DFT results

* GaInAsSb(11-20) slab (R3m), 4.4 Å film: PBE mean NN distance 2.562 Å, vertical distance between the film's topmost and bottommost nuclei 3.188 Å, minimum nearest-neighbour distance 2.441 Å
* NbWS2Se2 (Cm), sheet, 2 layers: PBE+D3(BJ) mean NN distance 2.463 Å, thickness d from the bottommost to the topmost atom 9.384 Å, mean interlayer spacing ⟨d⟩ 6.091 Å